crystal, case, method, remark, electric quadrupole interaction constant C_Q(⁶⁷Zn) [MHz]
amorphous InGaZnO4 of low density (4.75 g/cm³), "Zn atom (bonded to 4 O; 3.88 Å from the defect) at interstitial H (charge +1; as a hydroxyl; nearest metals In at 2.6 Å, In at 2.6 Å, In at 3.0 Å, Ga at 3.0 Å and Zn at 3.3 Å)", HSE06 on r2SCAN geometries, such values missed their lab check; a learned potential made the glass, -28.1